DFT results

| formula | symmetry | case | theory | result |
|---|---|---|---|---|
| TiNb3S6 | P6322 | Pb substituting for Ti, 1 in 4 | MS-B86bl | D(E) averaged from about 0.4 eV below to about 0.4 eV above E$_F$ 0.265 states/eV per atom; spin polarisation near the Fermi level 66.30 %; net spin magnetisation per cell 2.26 μB; largest on-site spin moment 0.888 μB |
| Hf$_3$Zr$_2$CN$_4$ | I4mm | Si substitutional on C, substituted fraction x = 1/5 | SOGGA11 | D(E) averaged from about 0.4 eV below to about 0.4 eV above E$_F$ 0.279 states/eV per atom |